Calculated properties

- rutile (TiO2), chromium-on-titanium substitution, charge state +2: r²SCAN (remark: such values missed their lab check) O 1s binding energy shift relative to defect-free bulk in the initial-state approximation (single atom 3.6 Å from the defect centre) -0.04 eV, O 1s binding energy shift relative to defect-free bulk in the initial-state approximation (single atom 4.7 Å from the defect centre) 0.17 eV
- ZrSiO4 (I41/amd, no. 141), defect pair of a lanthanum-on-zirconium substitution and an oxygen vacancy, charge state +1: r²SCAN (remark: such values missed their lab check; the frozen core may make Si's shifts 10 to 20% too large) Si 2p binding energy shift relative to defect-free bulk in the initial-state approximation (single atom 3.1 Å from the defect centre) 0.07 eV, Si 2p binding energy shift relative to defect-free bulk in the initial-state approximation (single atom 3.4 Å from the defect centre) 0.71 eV, Si 2p binding energy shift relative to defect-free bulk in the initial-state approximation (single atom 6.2 Å from the defect centre) 0.56 eV
- reaction Sc(Me-amd)3* → Sc(CH3NC(CH3)NCH2)(Me-amd)2* + H* on Al/Sc-terminated Al3Sc(111) precovered with 15.3 Al per nm², 2.03 nm² cell, Me-amd: N,N'-dimethylacetamidinate: harmonic transition-state theory on RPBE//rev-vdW-DF2 (remark: the surface itself rearranges; the layer rearranges into a higher form than its reference, and a lower one may exist; may be too fast, as any rise to the separated fragments isn't counted) log10 of the forward rate constant in s⁻¹ at 200 °C -6.0, log10 of the forward rate constant in s⁻¹ at 300 °C -2.8, log10 of the forward rate constant in s⁻¹ at 400 °C -0.5, reactive sticking coefficient at 300 °C (log10) -23.2
- a-In–Ga–Zn–O with cation ratio In:Ga:Zn = 5:1:6, Zn atom (bonded to 5 O; 3.93 Å from the defect) at interstitial H (charge -1; as a hydroxyl; nearest metals Zn at 2.6 Å, In at 2.7 Å, Ga at 2.8 Å, Zn at 2.8 Å and In at 2.8 Å): r²SCAN (remark: such values missed their lab check; a learned potential made the glass; it may ionize in a larger cell; metals trap two of the electrons, and in HSE06 such forms are almost never as stable as charge +1) ⁶⁷Zn NQCC (C_Q) -10.7 MHz, quadrupolar asymmetry 0.57
- gas-phase reaction Ru(C2H5)Cp(CO) + Si(NH2)(OSiH3)3 → RuH(NHSi(OSiH3)3)(C2H5)Cp(CO), second reactant: a molecular model of an amino group on oxide; surface modeled: silicon oxynitride: PBE0-D3(BJ)//ωB97X-D3(BJ) (remark: not checked against measurements; a species has a lower, rearranged form) ΔH_rxn at 298 K 41.0 kJ mol⁻¹
- monoclinic HfO2(010) between TiN(001) electrodes with 3.7 more O per nm², Hf atom (bonded to 6 O at 1.99 to 2.27 Å; 3.4 Å from the defect's centre; 3.5 Å into the monoclinic HfO2(010) from the electrode's outer plane) at La on Hf's site (2.8 Å into the monoclinic HfO2(010) from the electrode's outer plane) in a stack: PBEsol ΔSCF on r2SCAN geometries (remark: atoms' shifts narrowly missed their lab check; one small model of the interface; the shift's zero is unsure by a few tenths of an eV; the frozen core made Hf's shifts 21% too large in test molecules) Hf 4f CLS vs. the average BE 3–5.5 Å from the metal in defect-free m-HfO2(010) -0.60 eV, Hf 4f core-level shift in the initial-state approximation, referenced to the average over sites 3–5.5 Å from the metal in defect-free m-HfO2(010) -0.61 eV, total minus initial-state Hf 4f binding-energy shift, both referenced to the average 3–5.5 Å from the metal in monoclinic HfO2(010) without the defect 0.01 eV
- Si, defect pair of a substitutional gallium atom and manganese in an interstitial position, charge +1, spin 5/2, about C3v symmetry, nucleus: Ga with 4 Si at 2.33 to 2.49 Å and 1 Mn at 2.47 Å, part of the defect, 2.47 Å from the atom with the most spin: PBEsol on HSE06 geometries ∫(ρ↑ − ρ↓) dV over the atom's Voronoi cell 0.092 electrons
- AlN, defect pair of a magnesium-on-aluminum substitution and an yttrium-on-aluminum substitution, charge +1, spin 1, about C1 symmetry, nucleus: N with 3 Al at 1.90 to 1.94 Å and 1 Mg at 2.11 Å, 3.09 Å from the atom with the most spin: HSE06 smallest-magnitude principal value of the ¹⁴N hyperfine tensor -7.26 MHz, nitrogen-14 hyperfine interaction tensor eigenvalue with the middle absolute value -7.44 MHz, principal ¹⁴N hyperfine coupling constant of largest magnitude 41.2 MHz, core contribution to A_iso(¹⁴N) -16.0 MHz
- gaseous AcOtBu, name: tert-butyl acetate: G0W0@ωB97X-D3(BJ)//ωB97X-D3(BJ) electron binding energy of occupied level 13, numbered downward from the highest with degenerate levels taken together 16.2 eV, electron binding energy of occupied level 14, numbered downward from the highest with degenerate levels taken together 16.2 eV, electron binding energy of occupied level 15, numbered downward from the highest with degenerate levels taken together 16.7 eV, electron binding energy of occupied level 16, numbered downward from the highest with degenerate levels taken together 17.6 eV
- bare MgO(100), Ti atom (bonded to 4 O, and to O of the surface) of intact adsorbed Ti(OiPr)4, coverage 0.57 per nm²: HSE06 ΔSCF on r2SCAN+rVV10 geometries (remark: its lab check passed, but had no case like this; its calibration, in a metal, may not carry over; less sure, as electrons probably drifted into a level that the hole pulls down; less sure for a transition metal in a compound) Ti 2p3/2 core-level binding energy (CLBE, from the surface's pre-adsorption vacuum level, aligned to one measured peak) 462.05 eV
- amorphous Ga-Zn mixed oxide with a molar Ga-to-Zn ratio of 2:1, H atom (neighbours Ga at 1.59 Å (which has 3 O), Ga at 1.99 Å (4 O); nearest O at 2.59 and 2.62 Å) at an O vacancy holding one H (charge +1; as H on metal; the missing O was bonded to 2 Ga and 1 Zn; nearest metals Ga at 1.6 Å, Zn at 2.4 Å, Ga at 2.4 Å, Ga at 3.1 Å and Ga at 3.1 Å): HSE06 on r2SCAN geometries (remark: such values missed their lab check, which had only other elements; a learned potential made the glass) ²H QCC (C_Q) 0.075 MHz, quadrupolar asymmetry 0.28
- amorphous In-Ga mixed oxide with a molar In-to-Ga ratio of 1:1, H atom (of a hydroxyl; nearest O at 0.971 and 1.90 Å; its O has Ga at 1.99 Å (which has 5 O), In at 2.29 Å (6 O)) at interstitial H (charge -1; as a hydroxyl; nearest metals Ga at 2.4 Å, In at 2.5 Å, In at 2.6 Å, Ga at 3.1 Å and In at 3.2 Å): LAK on r2SCAN geometries (remark: such values missed their lab check, which had only other elements; a learned potential made the glass; metals trap two of the electrons, and in HSE06 such forms are almost never as stable as charge +1; includes a lasting rearrangement of the glass) ²H QCC (C_Q) 0.274 MHz, quadrupolar asymmetry 0.02
- bare (111)-oriented rhodium surface, C atom (bonded to 3 H and S) of intact adsorbed MeSH, at a coverage of 1.01/nm²: r2SCAN on r2SCAN+rVV10 geometries (remark: at best metastable, as a reacted form is lower) ground-state Bader charge of C -0.18 e, QTAIM charge of C in the presence of the core hole, including the hole's charge -1.14 e, Bader electrons gained by the adsorbate upon core-hole creation (overestimates the charge transfer) 0.67
- gaseous TiH3, name: titanium trihydride: binary-encounter-Bethe (BEB) theory on G0W0 levels//ωB97X-D3(BJ) (remark: not checked against measurements) total electron impact ionisation cross-section at 70 eV 5.64 Å², total electron impact ionisation cross-section at 100 eV 5.41 Å², total electron impact ionisation cross-section at 200 eV 4.25 Å², total electron impact ionisation cross-section at 500 eV 2.50 Å², total electron impact ionisation cross-section at 1000 eV 1.52 Å²
- Al3Ti (I4/mmm, no. 139), defect pair of carbon in an interstitial position and a titanium vacancy, Al3Ti-type structure: r²SCAN (remark: probably only metastable against splitting into two defects) Ω_rel (supercell size: 256 sites) 2.2 Å^3, nearest defect atom–Al distance 1.96 Å, separation between the C defect and the vacancy center 1.88 Å
- clean (100)-oriented palladium surface, recoil ejection of Pd from the surface, kick along the outward normal to the outermost Pd, 8 Pd-Pd bonds to the surface, 1.21 nm² cell at 0 K: r2SCAN molecular dynamics (remark: not checked against measurements; r2SCAN probably overstates the slab's magnetism) outward kinetic energy of escaped palladium (estimated, 5.426 eV recoil) 0.20 eV, outward kinetic energy of escaped palladium (estimated, 7.115 eV recoil) 1.99 eV
- isolated V atom on substrate-free 1H-WS2 single layer with two side-by-side through-thickness S divacancies, adatom at its adsorption site, supercell with 77 sheet atoms: r2SCAN+rVV10 highest occupied eigenvalue aligned to the electrostatic vacuum potential on the atom's side -5.15 eV, absolute LUMO level on the vacuum scale, atom side -4.55 eV
- tetragonal SrTiO3(001) with TiO2 termination, initially bare, after uptake of 7.4 HCl/nm², removal of one surface atom as H2O(g), 1.21 nm² surface cell: r2SCAN+rVV10 (remark: not checked against measurements; a rebuilt layer, which a real surface needn't reach; an upper bound) lowest removal energy found among the sites, with any ligands supplied by the surface 2.03 eV
- CoCp(CO)2 adsorbed on Si-terminated CoSi2(111) precovered with 8.1 Cl per nm², 1.49 nm² cell: rev-vdW-DF2 (remark: the surface itself rearranges) longest Co-C bond length in the adsorbate 2.11 Å, d_max(C-C) within the adsorbate 1.44 Å, C-O bond length of the adsorbed species 1.16 Å
- N2H4* → 2 NH2* on Cp-precovered Ru(10-15) (1.8 Cp/nm²), surface cell area 1.69 nm²: harmonic transition-state theory on rev-vdW-DF2 (remark: this method missed its lab check on clean surfaces' barriers; any barrier to entering the layer is left out) log₁₀ of the reaction probability per gas-surface collision at 300 °C, without blocking by the layer 0.0
- cleavage of the Al–O bond by HCl in water for the AlCl2(H2O)-OAl(OH)2(H2O) cluster model of Al2O3, 3 additional explicit water molecules, 1 M preassociated etchant, incoming ligand binds to the metal first: ωB97M-V/SMD//B3LYP-D4 (remark: this method missed its lab check; the metal has fewer neighbors than in many solids, so may react far more easily than its film; the metal may hold too few waters; ωB97M-V's barriers on metals are below measured ones; forms with a further bridge, which can be much lower, were left out) Gibbs free energy of activation ΔG‡ at 25 °C for the greatest climb from the reactants or any previously reached minimum 61.0 kJ mol⁻¹, log10(k_Eyring/s⁻¹) per bond at 25 °C with 1 mol/L pre-associated etchant 2.1
- elementary step CHC* → C2* + H* at the Al/Ru-terminated (110) surface of RuAl: RPBE//rev-vdW-DF2 (remark: not checked against measurements) reaction energy at infinite separation of the adsorbed species 0.38 eV
- clean InSb(110) surface, reaction Ga(C2H5)3(g) → Ga(C2H5)2* + C2H5* (dissociative adsorption; Ga(C2H5)2 goes to the Sb atom and C2H5 to the In atom) at two bonded surface atoms (bare In and bare Sb), 1.80 nm² surface cell: r2SCAN+rVV10 d(Ga–Sb) at the TS (bond formed) 2.70 Å, d(C–In) at the TS (bond formed) 2.31 Å, TS bond length of the Ga–C bond that is cleaved 2.66 Å, lower bound on the imaginary frequency of the transition state 39 cm⁻¹
- Al2O3 on GaAs(001) with As termination, As atom (bonded to 2 Ga at 2.40 to 2.42 Å and 1 Al at 2.68 Å; 0.0 Å from the defect's centre; 0.7 Å into the GaAs from the interface) at an As dangling bond (backed by two Ga and one Al) (charge -1; 0.7 Å into the GaAs from the interface) in a stack: r2SCAN ΔSCF on HSE06 geometries (remark: atoms' shifts narrowly missed their lab check; one small model of the interface) As 3d core-level shift (CLS) referenced to the same atom in the defect-free cell -1.08 eV